Computed values

ordered Sn0.5Ge0.5Se0.25S1.75, two-dimensional structure | PBE+D3(BJ) (remark: doubtful: it includes the strain energy of another functional's geometry) | E_mix (reference: SnGeSe4 and SnGeS4 sheets of the same type) 1.365 meV per atom